First-principles data

the gas-phase ligand exchange Sn(CH3)4 + Si(CH3)3(N(CH3)2) → Sn(N(CH3)2)(CH3)3 + Si(CH3)4 was studied in ωB97X-D3(BJ), where its first reactant's reacting Sn–C bond length equals 2.14 Å, its first-reactant Mayer bond order for the Sn–C bond that undergoes reaction equals 1.02, its atomic charge of Sn in the first reactant from Hirshfeld population analysis equals 0.52 e, its R_Si–N (reacting bond in reactant 2) equals 1.74 Å, its Si–N Mayer bond order in the second reactant (reacting bond) equals 1.07 and its Hirshfeld charge at the Si center of the second reactant equals 0.41 e.